DFT results

Q: What does GGA-PBEsol give for polar orthorhombic (space group No. 29) HfO$_2$ with Zr on 50% of cation sites, the dopants arranged to fill adjacent cation planes normal to c in turn (Hf$_{16}$Zr$_{16}$O$_{64}$ cell relaxed to zero stress, spatially uniform P reversal passing through the tetragonal configuration) (remark: the same calculation in r2SCAN+rVV10 missed its lab check; real films switch at far lower fields)?
A: The intrinsic E$_c$ from the steepest slope of the path (forward) is 14.2 MV/cm and the intrinsic E$_c$ from the steepest slope of the path (backward) is 14.1 MV/cm.

Q: What does LDA on r2SCAN+rVV10 geometries give for a free-standing (010) film of 6 cation layers cut from polar orthorhombic (Pca21) ZrO2 (polar axis c, with 4 H2O taken up on each face per 27 Å² cell) (remark: not checked against measurements)?
A: The E$_{rel}$ w.r.t. monoclinic P21/c bulk and H$_2$O(g) at 0 K is -429.1 meV per cation and the parent-crystal ΔE vs. bulk monoclinic (P21/c) is 40.1 meV per cation.

Q: What does RPBE//rev-vdW-DF2 give for the reaction H2* → 2 H* on Si-terminated CoSi2(111) precovered with 8.1 Cl per nm² (periodic surface cell of 1.12 square nanometres) (remark: the surface itself rearranges; DFT didn't follow the whole path)?
A: The energy barrier for the surface reaction from the adsorbed initial state is 1.37 eV, the reverse reaction barrier with respect to separately adsorbed products is 1.44 eV and the transition-state energy relative to the gas-phase reactant is 1.38 eV.

Task: estimate the DD-RSH-CAM result for Sn substituting for B in h-boron nitride [P6$_3$/mmc] (remark: this method missed its lab check).
Answer: maximum stable charge state, q$_{max}$ 1 e and lowest charge state that is stable -1 e

Task: estimate the r²SCAN result for a Zn atom (bonded to 4 O; 3.34 Å from the defect) at interstitial H (charge -1; as H on metal; nearest metals In at 1.9 Å, In at 2.0 Å, Zn at 2.2 Å, Ga at 3.2 Å and Zn at 3.3 Å) in amorphous InGaZnO4 of low density (5.53 g/cm³) (remark: such values missed their lab check; a learned potential made the glass; usually not the lowest form at this charge).
Answer: ⁶⁷Zn quadrupolar coupling constant C_Q 42.2 MHz and EFG asymmetry parameter η 0.39

Q: What does RPBE on r2SCAN+rVV10 geometries give for a shorted capacitor of wurtzite Al0.67Sc0.33N (0001) between Pt(111) electrodes (8 cation planes thick, ordered alloy with zigzag chains of the rarer cation, fcc Pt strained to fit the film, abrupt single-domain model, with Si in place of all the outermost cations at its top interface) (remark: not checked against measurements; an electrode reconstructed)?
A: The difference in electron barrier height averaged over both contacts (upward minus downward polarisation) is 0.13 eV and the [E(P↑) − E(P↓)]/A is 0.71 J m-2.

Q: What does binary-encounter-Bethe (BEB) theory on Hartree-Fock orbitals with an ωB97M-V threshold give for gaseous BuPO3H2 (name: butylphosphonic acid) (remark: not checked against measurements)?
A: The maximum total electron ionization cross section σ$_{max}$ is 17.1 Å² and the energy of the electron-impact ionisation cross-section maximum is 85 eV.

Task: estimate the TASK on r2SCAN geometries result for 4H-SiC:Sn (P63mc, 0.781% of Si sites, [Sn] = 3.8×10²⁰ cm⁻³) (uncharged dopants in a regular array, each on a hexagonal site next to 4 carbon atoms, r2SCAN lattice as before doping, 3m symmetry at the dopant, SOC ignored) (remark: not checked against measurements; another form is close in energy, and other methods may prefer it).
Answer: shift of the valence band maximum on doping, referenced to the host atomic cores 0.004 eV, VBM spectral weight 99 %, VBM weight on Sn 0.9 %, doping-induced conduction band edge shift (aligned at the host cores) 0.004 eV, spectral weight retained by the conduction band edge 99 % and Sn character of the CBM 0.8 %

Q: What does r2SCAN+rVV10 give for a free-standing (110) film of 2 cation layers cut from tetragonal (P42/nmc) Hf0.5Zr0.5O2 (indexed on a 3.6 × 3.6 × 5.2 Å cell, Hf and Zr in alternate planes, bare, held to its symmetry) (remark: not checked against measurements; keeps its phase only while its symmetry is held)?
A: The ⟨d$_{bond}$⟩ in cation layer 1 from the surface (both faces averaged) is 2.096 angstrom.

Task: estimate the r²SCAN result for molybdenum (Mo) [Im$\bar{3}$m] (under [110] uniaxial compressive stress).
Answer: compressive Cauchy stress at a compressive strain of 11% 31.5 GPa, compressive Cauchy stress at a compressive strain of 12% 32.0 GPa, compressive Cauchy stress at a compressive strain of 13% 31.4 GPa and compressive Cauchy stress at a compressive strain of 14% 28.3 GPa

Task: estimate the r²SCAN result for an O atom (bonded to 2 Ga and 2 Zn; 3.50 Å from the defect) at an O vacancy (charge +2; the missing O was bonded to 3 Ga; nearest metals Ga at 2.4 Å, Ga at 2.5 Å, Ga at 2.6 Å, Ga at 2.8 Å and Zn at 3.0 Å) in amorphous Ga-Zn oxide (Ga:Zn = 2:1) (remark: such values missed their lab check; a learned potential made the glass; includes a lasting rearrangement of the glass).
Answer: ¹⁷O NMR quadrupolar coupling parameter C_Q -3.15 MHz and EFG asymmetry parameter η 0.28

Task: estimate the B2GP-PLYP-D3(BJ)//ωB97X-D3(BJ) result for the gas-phase dissociative ionization e⁻ + InMe(OSiMe3) → InMe + OSiMe3⁺ (rearranged) + 2 e⁻ (remark: not checked against measurements).
Answer: thermodynamic threshold (T = 0 K) 8.65 eV

Task: estimate the HSE06 on r2SCAN geometries result for an H atom (neighbours Ga at 1.69 Å (which has 3 O), Ga at 1.73 Å (4 O); nearest O at 2.50 and 2.56 Å) at an O vacancy holding two H (charge 0; as two H on metals; the missing O was bonded to 3 Ga; nearest metals Ga at 1.6 Å, Ga at 2.0 Å, Ga at 2.1 Å, Ga at 3.5 Å and Ga at 3.5 Å) in amorphous Ga-Zn mixed oxide with a molar Ga-to-Zn ratio of 5:1 (remark: such values missed their lab check, which had only other elements; a learned potential made the glass).
Answer: ²H C_Q 0.071 MHz and EFG asymmetry parameter η 0.28

Q: What does r²SCAN give for the N–N complex (N$_{O}$–N$_{O}$) in monoclinic hafnia (charge +1, at a 3-fold site of O, C1 symmetry, atom: one of the defect's two N, with 1 N, 3 Hf and 3 O as neighbours)?
A: The largest principal self-force constant with all other atoms frozen is 34.6 eV/Å², the on-site IFC (intermediate axis, other atoms fixed) is 17.4 eV/Å² and the on-site force constant along the softest direction (all other atoms fixed) is 11.0 eV/Å².

Q: What does HSE06 on r2SCAN geometries give for a Zn atom (bonded to 4 O; to 5 O without the defect; 3.64 Å from the defect) at interstitial H (charge -1; as H on metal; nearest metals Zn at 1.6 Å, Zn at 1.7 Å, In at 2.7 Å, In at 3.4 Å and Ga at 3.6 Å) in amorphous In-Ga-Zn-O (In:Ga:Zn = 5:1:6) (remark: such values missed their lab check; a learned potential made the glass; usually not the lowest form at this charge; includes a lasting rearrangement of the glass)?
A: The ⁶⁷Zn quadrupolar coupling constant C_Q is -25.7 MHz.

Q: What does LAK on r2SCAN geometries give for a Zn atom (neighbours O at 1.95, 2.10 and 2.16 Å; nearest metal Ga at 2.85 Å; 3.02 Å from the defect) with the most spin in its sphere at an O vacancy holding one H (charge 0; as H on metal; the missing O was bonded to 1 Ga and 3 Zn; nearest metals Ga at 1.8 Å, Zn at 2.1 Å, Zn at 2.2 Å, Zn at 3.0 Å and Ga at 3.3 Å) in amorphous Ga-Zn mixed oxide with a molar Ga-to-Zn ratio of 1:2 (remark: a learned potential made the glass; this form is never the stable one in HSE06)?
A: The local s spin magnetization inside the PAW sphere is 0.156 electrons, the α minus β p-electron population in the atom's PAW sphere is 0.077 electrons and the on-site d spin population (PAW sphere) is -0.015 electrons.